- In3SiO6 [R-3]: r²SCAN spread of SC gap Δ(k) over the FS, r2SCAN 9 %, ξ_0 (clean limit, r2SCAN) 87 nm, London magnetic penetration depth of the defect-free crystal from r2SCAN 83 nm, twice the first moment of the Eliashberg function α²F(ω) in r2SCAN 746 meV², logarithmically averaged phonon energy ħω_log 22.3 meV
- HfZr₇ [#71]: r²SCAN spread of SC gap Δ(k) over the FS, r2SCAN 49 %, ξ_0 (clean limit, r2SCAN) 18 nm, London magnetic penetration depth of the defect-free crystal from r2SCAN 99 nm, twice the first moment of the Eliashberg function α²F(ω) in r2SCAN 201 meV², logarithmic moment ω_log of the Eliashberg spectral function at the r2SCAN level 12.7 meV
- tau4-FeAl₃Si₂ [#60]: r²SCAN spread of SC gap Δ(k) over the FS, r2SCAN 40 %, ξ_0 (clean limit, r2SCAN) 160 nm, London magnetic penetration depth of the defect-free crystal from r2SCAN 89 nm, twice the first moment of the Eliashberg function α²F(ω) in r2SCAN 473 meV², logarithmic moment ω_log of the Eliashberg spectral function at the r2SCAN level 26.0 meV
- C40 NbGe₂: r²SCAN spread of SC gap Δ(k) over the FS, r2SCAN 22 %, ξ_0 (clean limit, r2SCAN) 49 nm, London magnetic penetration depth of the defect-free crystal from r2SCAN 74 nm, twice the first moment of the Eliashberg function α²F(ω) in r2SCAN 324 meV², logarithmically averaged phonon energy ħω_log 20.0 meV
- Zr₈C₃O₂ [#12]: r²SCAN spread of SC gap Δ(k) over the FS, r2SCAN 22 %, ξ_0 (clean limit, r2SCAN) 116 nm, London magnetic penetration depth of the defect-free crystal from r2SCAN 98 nm, twice the first moment of the Eliashberg function α²F(ω) in r2SCAN 511 meV², logarithmically averaged phonon energy ħω_log 22.9 meV
- Cu3TiSe4 [P-43m]: r²SCAN spread of SC gap Δ(k) over the FS, r2SCAN 29 %, ξ_0 (clean limit, r2SCAN) 107 nm, London magnetic penetration depth of the defect-free crystal from r2SCAN 112 nm, twice the first moment of the Eliashberg function α²F(ω) in r2SCAN 210 meV², logarithmic moment ω_log of the Eliashberg spectral function at the r2SCAN level 12.9 meV
- HoCoGe₃ [#65]: r²SCAN spread of SC gap Δ(k) over the FS, r2SCAN 109 %, ξ_0 (clean limit, r2SCAN) 125 nm, London magnetic penetration depth of the defect-free crystal from r2SCAN 67 nm, twice the first moment of the Eliashberg function α²F(ω) in r2SCAN 189 meV², logarithmic moment ω_log of the Eliashberg spectral function at the r2SCAN level 13.2 meV
- CuS₂ [#205]: r²SCAN spread of SC gap Δ(k) over the FS, r2SCAN 27 %, clean-limit coherence length 303 nm, London magnetic penetration depth of the defect-free crystal from r2SCAN 55 nm, twice the first moment of the Eliashberg function α²F(ω) in r2SCAN 271 meV², logarithmic moment ω_log of the Eliashberg spectral function at the r2SCAN level 17.9 meV
- Zr₃TiN₄ [#166]: r²SCAN spread of SC gap Δ(k) over the FS, r2SCAN 34 %, ξ_0 (clean limit, r2SCAN) 43 nm, London magnetic penetration depth of the defect-free crystal from r2SCAN 38 nm, twice the first moment of the Eliashberg function α²F(ω) in r2SCAN 1166 meV², logarithmic moment ω_log of the Eliashberg spectral function at the r2SCAN level 29.1 meV